Calculated properties

crystal  space group  method  remark  result
Na3Ni3IO8  R-3m  r²SCAN+U  -  other spins edge below the valence band top 0.46 eV; other spins edge above the conduction band bottom 0.10 eV
Hf$_{3}$ZrPt$_{2}$  P4mm  DFT (r2SCAN)  -  energy of formation -0.8 eV/atom
CaY$_{2}$Se$_{2}$S$_{2}$  P2/m  r²SCAN+rVV10  -  mean Bader basin volume (Ca) 13.7 Å³; mean Bader basin volume (Y) 14.6 Å³; mean Bader basin volume (Se) 37.3 Å³; mean Bader basin volume (S) 34.2 Å³
ScZn$_{2}$Ga$_{3}$  Cmmm  DFT (r2SCAN)  -  width of hyperbolic range 0.00 eV; mean interband ε2 from 800 to 2500 nm 34
Cs4V2Se7  C2/m  hybrid DFT (HSE06)  -  calculated least direct gap 1.45 eV; calculated band gap with spin-orbit coupling 1.43 eV
Sr3YAg4  P4/mmm  DFT (r2SCAN)  -  unscreened plasma energy of free electrons 4.65 eV; least unscreened plasma energy over polarisations 4.24 eV; lowest plasmon 10.30 eV; plasmonic quality −ε1/ε2 at 633 nm 0.02; sunlight absorbed by an opaque piece 40 %; daylight through a 10 nm film 45 %
MnSO$_{4}$  C2/c  r²SCAN+U  -  field gradient Vzz (Mn) 12.8 ×10²¹ V/m²; field gradient's asymmetry (Mn) 0.03; quadrupole coupling size (Mn) 102 MHz; highest NQR line (Mn) 30.7 MHz; field gradient Vzz (S) -0.92 ×10²¹ V/m²; field gradient's asymmetry (S) 0.86
Zr$_{2}$Ta$_{3}$Ga$_{4}$  P2$_{1}$/c  DFT (r2SCAN)  metallic, and in good metals electrons carry most of the heat  bulk over shear modulus 1.68; longitudinal sound speed 5.25 km/s; transverse sound speed 3.02 km/s; mean sound speed 3.36 km/s; Debye temperature 384 K; minimum lattice thermal conductivity 0.93 W/(m K)
Mn$_{3}$B  Cmcm  DFT (r2SCAN)  -  largest spin moment within a sphere 2.94 μB
Ni5O8  Imm2  r²SCAN+U  -  bulk modulus 151 GPa
VP$_{2}$O$_{7}$  C2/c  r²SCAN+U  -  mean electron mass 7.70 m_e
Na$_{3}$Ca$_{2}$ReO$_{6}$  C2/m  DFT (r2SCAN)  -  volume 13 Å³/atom
Cs$_{2}$Na$_{2}$NpTe$_{4}$  C2/m  r²SCAN+rVV10  -  volume 38 Å³/atom
SrPd$_{2}$Si$_{2}$  P4/nmm  DFT (r2SCAN)  -  unscreened plasma energy of free electrons 5.19 eV; least unscreened plasma energy over polarisations 3.53 eV; lowest plasmon 14.87 eV; plasmonic quality −ε1/ε2 at 633 nm 1.2; sunlight absorbed by an opaque piece 31 %; daylight through a 10 nm film 43 %
LaMgCuGa2  I-4m2  DFT (r2SCAN)  -  plasma frequency 5.08 eV; rms Fermi velocity 6.98 ×10⁵ m/s; resistivity times mean free path 14.3 ×10⁻¹⁶ Ω m²; lowest plasma frequency 4.71 eV; highest plasma frequency 5.74 eV; resistivity times mean free path along best axis 11.6 ×10⁻¹⁶ Ω m²
Ac$_{2}$MgRuO$_{6}$  Fm-3m  DFT (r2SCAN)  -  effective density of valence states at 300 K 8.8e+20 per cm³; distance to the next valence band of its spin 2.29 eV; distance to the valence top of the other spin 0.48 eV
Ni5Pt  C2/m  DFT (r2SCAN)  -  states at Fermi level with spin-orbit coupling 0.92 per eV per atom; cohesive energy with spin-orbit coupling 4.71 eV/atom
AgAl6  R-3  DFT (r2SCAN)  -  energy of formation 0.0 eV/atom
La2O2Te  P63/mmc  hybrid DFT (HSE06)  -  calculated least direct gap 1.94 eV; calculated band gap with spin-orbit coupling 1.65 eV; calculated least direct gap with spin-orbit coupling 1.65 eV
Ca$_{2}$ScMoO$_{6}$  P2$_{1}$/c  r²SCAN+U  -  hole mass (at 9° from the normal to the ab plane) 1.9 m_e; hole mass (along b) 2.4 m_e; hole mass (at 9° from a) 6.3 m_e
Ca$_{3}$Rh$_{2}$Sn$_{7}$  Cmmm  DFT (r2SCAN)  -  unscreened plasma energy of free electrons 4.10 eV; least unscreened plasma energy over polarisations 2.56 eV; lowest plasmon 13.19 eV; plasmonic quality −ε1/ε2 at 633 nm 0.26; sunlight absorbed by an opaque piece 39 %; daylight through a 10 nm film 32 %
Zr$_{3}$NbAl$_{12}$  P4mm  DFT (r2SCAN)  metallic, and in good metals electrons carry most of the heat  bulk over shear modulus 1.25; longitudinal sound speed 7.49 km/s; transverse sound speed 4.66 km/s; mean sound speed 5.14 km/s; Debye temperature 597 K; minimum lattice thermal conductivity 1.4 W/(m K)
Cu$_{5}$Zn$_{4}$  I4/mmm  DFT (r2SCAN)  -  colour CIELAB (L*) 83; colour CIELAB (a*) 14; colour CIELAB (b*) 7; colour CIELAB (C*) 16
ScNb$_{3}$Ru$_{4}$  Pmmm  DFT (r2SCAN)  -  volume 16 Å³/atom